## La4Hf3 in #139
GGA-PBEsol results
mean atomic volume: 27.8 Å³ per atom

## FeRuCo8Cu6 in #69
GGA-PBEsol results
mean atomic volume: 11.0 Å³ per atom